Computed values

BeGeAsP (Cc) | r2SCAN | static relative permittivity εr screening a point charge 11.5
Ca3Al2As4 (C2/c) | r2SCAN | static relative permittivity εr screening a point charge 17.3
Cs2Ti4O9 (C2/m) | r2SCAN | static relative permittivity εr screening a point charge 17.8
Na2CuTaSe4 (P-42m) | r2SCAN | static relative permittivity εr screening a point charge 4.1
LiCuGa2Te4 (I-4) | r²SCAN+rVV10 | static relative permittivity εr screening a point charge 10.9
Mg5CdS6 (C2/m) | r²SCAN+rVV10 | static relative permittivity εr screening a point charge 15.9
KGaGeS4 (P2_1) | r2SCAN | static relative permittivity εr screening a point charge 7.4
Na2Ga2GeS6 (Fdd2) | r2SCAN | static relative permittivity εr screening a point charge 8.2
ordered BeTe0.5Se0.5 (I-42d) | r²SCAN+rVV10 | static relative permittivity εr screening a point charge 8.0
In6MoO12 (R-3) | r2SCAN | static relative permittivity εr screening a point charge 62.4
Ba2GeTe2Se2 (P2_1/m) | r²SCAN+rVV10 | static relative permittivity εr screening a point charge 12.5
perovskite LaWN3 | r2SCAN | static relative permittivity εr screening a point charge 70.3
Ga7AlP8 (F-43m) | r2SCAN | static relative permittivity εr screening a point charge 11.1
SmNbO4 (C2/c) | r2SCAN | static relative permittivity εr screening a point charge 18.6
Dy6MoO12 (R-3) | r2SCAN | static relative permittivity εr screening a point charge 26.0
KCu2VSe4 (Ama2) | r²SCAN+rVV10 | static relative permittivity εr screening a point charge 10.8
Au2SnTeS2 (Imm2) | r²SCAN+rVV10 | static relative permittivity εr screening a point charge 16.2
ordered MgSe0.2S0.8 (I4/mmm) | r2SCAN | static relative permittivity εr screening a point charge 15.8
NaY(SO4)2 (I-4) | r2SCAN | static relative permittivity εr screening a point charge 10.7
karrooite (MgTi2O5) (Cmcm) | r²SCAN+rVV10 | static relative permittivity εr screening a point charge 22.3
CaSi7P10 (P1) | r2SCAN | static relative permittivity εr screening a point charge 16.4
Ba5SrO6 (C2/m) | r2SCAN | static relative permittivity εr screening a point charge 48.0
geikielite (MgTiO3) | r2SCAN | static relative permittivity εr screening a point charge 17.3
K2CuNbSe4 (Fddd) | r2SCAN | static relative permittivity εr screening a point charge 8.5
K2CuVSe4 (Fddd) | r2SCAN | static relative permittivity εr screening a point charge 8.7
Al2SnTe (I-42d) | r²SCAN+rVV10 | static relative permittivity εr screening a point charge 13.4
ordered ZnGeAs0.5P1.5 (C2) | r2SCAN | static relative permittivity εr screening a point charge 12.8
Li7VAs4 (C2/c) | r2SCAN | static relative permittivity εr screening a point charge 13.1
SrCa5O6 (C2/m) | LDA | static relative permittivity εr screening a point charge 16.5
AlTaO4 (Pbcn) | r2SCAN | static relative permittivity εr screening a point charge 30.9
Ba4Nb2O9 (P321) | r2SCAN | static relative permittivity εr screening a point charge 16.8
Ba2Hf3S8 (C2/m) | r²SCAN+rVV10 | static relative permittivity εr screening a point charge 16.8